HSE06 on r2SCAN geometries predicts that a Ga atom (bonded to 5 O; 2.10 Å from the defect) at an O vacancy (charge +2; the missing O was bonded to 3 In and 1 Ga; nearest metals Ga at 2.1 Å, In at 2.3 Å, In at 2.4 Å, In at 2.5 Å and Zn at 3.1 Å) in amorphous InGaZnO4 (remark: such values missed their lab check; a learned potential made the glass; includes a lasting rearrangement of the glass) has a C_Q(⁷¹Ga) of 23.7 MHz.